Simulation summary

1. K2TeBr4I2 (I4/m), biaxially strained by +3% in the (001) plane: TPSSh calculated minimum direct band gap 2.746 eV
2. scandium yttrium nitride (ScY4N5) (I4/m): DFT (PBEsol) (remark: doubtful: the gap is so narrow that the bands may be crossed or inverted) calculated minimum direct band gap 0.463 eV
3. ordered Si0.5Ge0.5 (P-3m1), biaxially strained by +0.75% in the (0001) plane: TPSS (remark: doubtful: the gap is so narrow that the bands may be crossed or inverted) calculated minimum direct band gap 0.111 eV
4. Cs2P2SO5 (Imm2), -1% biaxial strain in the (001) plane: WC calculated minimum direct band gap 4.167 eV
5. FrK4Br5 (Immm), +2.4% uniaxial strain along [010]: HSEsol calculated minimum direct band gap 5.148 eV
6. CsTiO6Cl (P312): QSGW calculated minimum direct band gap 4.866 eV
7. beryllium telluride (R-3m): HSE06+D3(BJ) calculated minimum direct band gap 3.511 eV [experimental value: BeTe (F-43m): smallest direct gap 4.2 eV]
8. barium calcium cadmium antimonide (BaCaCdSb2) (Cmc2_1): HSE06 hybrid DFT calculated minimum direct band gap 1.086 eV
9. AcAgOS (P4/nmm): HSE06 hybrid DFT calculated minimum direct band gap 2.180 eV
10. yttrium(III) sulfide (Fddd): DD-RSH-CAM calculated minimum direct band gap 3.375 eV [experimental value: Y2S3 (monoclinic, P21/m): band gap 2.58 eV]
11. zinc blende beryllium sulfide (F-43m), biaxially strained by +3% in the (001) plane: r2SCAN meta-GGA calculated minimum direct band gap 6.054 eV
12. lithium beryllium phosphide (LiBeP) (P4/nmm), -0.75% [001] uniaxial strain: GW (G0W0 from PBE) calculated minimum direct band gap 2.408 eV
13. cesium yttrium mercury fluoride (CsYHgF6) (P312), +1% [0001] uniaxial strain: HSE12+SOC calculated minimum direct band gap 5.913 eV
14. BNbO4 (F-43m), biaxially strained by +2% in the (001) plane: HSEsol calculated minimum direct band gap 6.000 eV
15. ordered In0.5Ga0.5S0.5Se0.5 (P6_3mc): r²SCAN+D3(BJ) calculated minimum direct band gap 1.110 eV
16. Cs4TlCl5 (I4), +2.4% uniaxial strain along [100]: HSE06 hybrid DFT calculated minimum direct band gap 5.275 eV
17. HfSi3O8 (C2/m): HSE06 hybrid DFT calculated minimum direct band gap 5.314 eV
18. scandium indium aluminum nitride (Sc2InAl3N6) (P3m1): DD-RSH-CAM calculated minimum direct band gap 3.771 eV
19. Cs5H3F2 (C2/m), +1.2% biaxial strain in the (001) plane: PBE0-1/3 calculated minimum direct band gap 5.178 eV
20. ordered Zn0.5Cd0.5P2 (Pc): HSE06 hybrid DFT calculated minimum direct band gap 2.481 eV
21. magnesium zinc sulfide (MgZn2S3) (P31m): OFR2 calculated minimum direct band gap 2.584 eV
22. Fr2AsOCl4F (I4mm), -0.8% [001] uniaxial strain: HSEsol calculated minimum direct band gap 3.451 eV
23. ordered ZnS0.5Te0.5 (R3m): LC-ωPBE calculated minimum direct band gap 5.854 eV
24. ordered In0.5Al0.5P0.75As0.25 (R3m), biaxially strained by +3% in the (0001) plane: r2SCAN meta-GGA calculated minimum direct band gap 1.258 eV
25. indium titanium fluoride (In2TiF6) (C2/m), [001]–[010] shear strain: +3%: WC calculated minimum direct band gap 1.701 eV
26. aluminum nitride, +1% [0001] uniaxial strain: MGGAC calculated minimum direct band gap 5.457 eV [experimental value: unstrained AlN (P63mc): band gap 6.28 eV]
27. HgZn2S2Se (Imm2): HSE06 hybrid DFT calculated minimum direct band gap 1.538 eV
28. lithium azide (R-3m): HSEsol calculated minimum direct band gap 5.542 eV
29. ordered Pb2GeS1.5Se1.5 (C2/m): HSE06 hybrid DFT calculated minimum direct band gap 0.694 eV
30. Pb4STe3 (R-3m): WC calculated minimum direct band gap 0.618 eV
31. barium zinc fluoride (Ba2ZnF6) (P-3m1), +1.5% uniaxial deformation along [0001], cell otherwise fixed: WC calculated minimum direct band gap 5.697 eV
32. scandium gold oxide (ScAuO2) (R-3m), biaxially strained by +3% in the (0001) plane: MN12-SX calculated minimum direct band gap 3.212 eV